DFT results

According to SevenNet-l3i5 (machine-learned potential), the ruthenium iridium oxide RuIr3O8 [Cmmm, no. 65] has a lowest zone-centre optic mode frequency (negative when imaginary) of 115.7 cm⁻¹.